First-principles data

harmonic transition-state theory on RPBE//rev-vdW-DF2 gives the reaction TiCl4* → TiCl3* + Cl* on Al-terminated Al3Ti(110) precovered with 3.6 CH3CH(CH2)CH3 per nm² (1.4 nm² cell) (remark: the layer rearranges into a higher form than its reference, and a lower one may exist; getting through the layer probably has a higher barrier; may be too fast, as any rise to the separated fragments isn't counted; the reactant is unbound in this method, so this means little) a log10(kf/s⁻¹) at 200 °C of -15.8, a log10(kf/s⁻¹) at 300 °C of -11.3 and a log10(kf/s⁻¹) at 400 °C of -8.1.
rev-vdW-DF2 gives Rh(hfac)(CO)2 adsorbed on Rh(111) precovered with 10.2 Si per nm² (1.57 nm² cell, hfac: hexafluoroacetylacetonate) (remark: this method missed its lab check on clean surfaces; the surface itself rearranges) a ΔE_ads (negative for stable adsorption) of -2.98 eV.
r2SCAN molecular dynamics predicts that the recoil ejection of Br from the surface of initially bare Si(100), with buckled dimers (p(2×2)), then modified (added Br: 1.7 per nm²) (kick along the outward normal to the Br atom, which has 1 Br-Si bond to the surface and is outermost, 1.18 nm² cell at 0 K, one trajectory after a recoil of 4.976 eV) has a ΔE_pot at 16 fs of 0.78 eV, a ΔE_pot at 34.28 fs of 1.78 eV, a ΔE_pot at 52.32 fs of 2.61 eV, a ΔE_pot at 80.14 fs of 3.45 eV, a ΔE_pot at 111.94 fs of 3.81 eV and a ΔE_pot at 147.71 fs of 3.97 eV.
PBEsol on r2SCAN+rVV10 geometries gives an isolated slab with 6 metal-atom layers built from bulk antipolar Pbca ZrO₂ in the (001) orientation (orientation given for a 10.1 × 5.3 × 5.1 Å bulk cell, top and bottom each with 2 × (O exchanged for 2 F) per 53 Å²) (remark: not checked against measurements; the bare film is only metastable) an E_sub per substitution of 2 F for one O on the pristine slab, using HF and producing H₂O (negative when energetically favoured) of -2.815 eV.
RPBE on rescaled r2SCAN geometries gives S trapped at a vacancy in W (Pm-3n) (the lowest of the inequivalent W sites, vacancies in equilibrium, under 1 bar of S2, if no compound forms) (remark: not checked against measurements) a log₁₀ solubility of S (S/host atomic ratio) at 100 °C of -27.2, a log₁₀ solubility of S (S/host atomic ratio) at 400 °C of -17.0 and a log₁₀ solubility of S (S/host atomic ratio) at 800 °C of -12.2.
r2SCAN predicts that an O atom (bonded to 2 In and 2 Zn; 3.90 Å from the defect) at interstitial H (charge -1; as a hydroxyl; nearest metals Zn at 2.5 Å, Ga at 2.7 Å, Zn at 2.7 Å, In at 2.9 Å and In at 2.9 Å) in amorphous oxide with a metal composition of In:Ga:Zn = 2:1:3 (remark: not checked against measurements; a learned potential made the glass; it may ionize in a larger cell; metals trap two of the electrons, and in HSE06 such forms are almost never as stable as charge +1; includes a lasting rearrangement of the glass; without the cell's charged background, about 0.2 eV higher per unit of positive charge; with the core hole its sign may differ) has an initial-state O 1s core-level binding energy shift relative to the O average in the defect-free film of 0.09 eV and an initial-state contribution to the O 1s binding energy shift, referenced to the same atom with no defect present of 0.25 eV.
harmonic transition-state theory on RPBE//rev-vdW-DF2 predicts that the reaction Ru(cymene)(chd)* + O* → Ru(cyclo[CH2CHCHCHCHCH])(cymene)* + OH* on Ru(0001) precovered with 7.5 O per nm² (1.59 nm² cell, chd: 1,3-cyclohexadiene, cymene: p-cymene) (remark: includes a transfer of charge that depends on the cell, and is probably overstated; may be too fast, as any rise to the separated fragments isn't counted) has a log10 of the forward reaction rate per site in s⁻¹ at unit coverages and 200 °C of 2.1, a log10 of the forward reaction rate per site in s⁻¹ at unit coverages and 300 °C of 3.8 and a log10 of the forward reaction rate per site in s⁻¹ at unit coverages and 400 °C of 5.1.
r2SCAN molecular dynamics gives the recoil ejection of TiO from the surface of (100) surface of TiN, initially bare, where 1.4 N per nm² are each replaced by 2 O (E_kick = 12.45 eV away from the surface along its normal, on TiO as a whole incl. bridging ligands, single run, 4 Ti-N and 4 O-Ti anchoring bonds, Ti 2.24 Å below the topmost atom, 0.71 nm² cell, 0 K) a magnetisation integrated within the TiO group's atomic spheres at t = 110.07 fs of 1.29 Bohr magnetons, a magnetisation integrated within the TiO group's atomic spheres at t = 145.52 fs of 1.24 Bohr magnetons and a magnetisation integrated within the TiO group's atomic spheres at t = 192.21 fs of 1.16 Bohr magnetons.
r2SCAN on r2SCAN+rVV10 geometries gives the reaction Si-C + HBr → Si-Br + H-C of one molecule with one Si-C bond in non-crystalline SiC hydrogenated to 42 at.% H (cell formula Si₄₀C₄₄H₆₀) (at one 1.9 Å bond chosen for a low-lying TS, where the attacked Si has 4 C neighbors and the leaving C has 4 Si, at 84°, 104° and 136° to the bond) (remark: barely checked against measurements; the glass is a bond-switching model; probably about 0.2 eV too low, to judge by coupled cluster on molecules; the highest of 2 saddles) a transition-state energy relative to the gas-phase molecule and pristine glass of 0.85 eV.
HSE06 predicts that a Tc dopant on a Ga site in beta-gallia (C2/m, No. 12) (charge +1, spin 3/2, on the Ga site with 6 O at a mean 2.00 Å, about Cs symmetry, nucleus: O with 2 Ga at 1.86 to 1.99 Å and 1 Tc at 1.97 Å, 1.97 Å from the atom with the most spin, mean of 2 alike) has a spin-up minus spin-down p occupation in the atom's PAW sphere of 0.056 electrons.
spin-polarized r2SCAN+rVV10 on geometries relaxed without spin gives a shorted capacitor of polar (Pca21) Hf0.5Zr0.5O2 (001) between Mo(110) electrodes (8 cation planes thick, ordered alloy, bcc Mo strained to fit the film, abrupt single-domain model, polarization counted from cubic fluorite, with Mo in place of all the outermost cations and 1 O added for each outermost cation at its top interface, at the bottom electrode) (remark: the same calculation in r2SCAN+rVV10 missed its lab check; sensitive to spin; includes any change in the interface's bonding) a change in electron barrier height on polarisation reversal (pointing away from the electrode minus towards it) of 0.24 eV.
DD-PBE0 on HSE06 geometries predicts that a pair made of a Ga dopant on a Ti site and an O-site vacancy in rutile (titania) (charge 0, spin 1/2, about C1 symmetry, nucleus: O with 3 Ti at 1.86 to 2.02 Å, 2.02 Å from the atom with the most spin) (remark: the defect's images may have set the spin's place; the sign means little, as η is near 1) has a ¹⁷O quadrupolar coupling constant CQ of -1.20 MHz.
HSE06 predicts that a pair made of an Y dopant on an Al site and a N-site vacancy in wurtzite aluminum nitride (P6₃mc, No. 186) (charge +2, spin 1/2, about Cs symmetry, nucleus: Al with 3 N at 1.82 to 1.85 Å, with the most spin, mean of 2 alike) (remark: the isotropic part lacks core polarization) has a ²⁷Al principal hyperfine constant Aii (smallest in magnitude) of 49.0 MHz, a principal ²⁷Al hyperfine coupling of second-largest magnitude of 49.4 MHz and an aluminum-27 A-tensor principal value with the largest magnitude of 92.6 MHz.
r2SCAN gives near-interface Zr_Al in an a-ZrO₂/a-Al₂O₃ stack (5.0 Å into the amorphous Al2O3 from interface 1, at a site bonded to 5 O, Fermi level at the VBM of amorphous ZrO2, against hcp Zr and fcc Al) (remark: one site in one model; not checked against measurements) a formation energy, charge state +1 of -3.65 eV.
RPBE//r2SCAN+rVV10 gives the reaction O-H* + Si(OEt)4 + MeNH2 → O-Si(OEt)3* + EtOH + MeNH2 (first ligand exchange) on OH-terminated α-cristobalite SiO₂(101) with 4.9 OH nm⁻² as single silanols (1.63 nm² supercell) (remark: not checked against measurements) a binding energy of both co-adsorbed molecules before reaction, negative if bound of -0.27 eV, a final-state energy with the by-product desorbed, referenced to the isolated reactants of -0.13 eV, a net energy change from isolated reactants to isolated products at the most favorable site examined of -0.15 eV, a pre-desorption reaction energy E_rxn (vs. separated reactants) of -0.44 eV and a ΔE_des of both gas products of 0.31 eV.
ωB97M-V with measured sublimation enthalpies and rev-vdW-DF2's formation energy of the solid gives the ScI₃ + SiH₂Cl₂ reaction ScI₃(g) + 5/2 SiH₂Cl₂(g) → ScSi(s) + 3/2 SiI₂(g) + 5 HCl(g) (remark: this method missed its lab check) a reaction enthalpy ΔH at T = 298 K of 6.00 eV.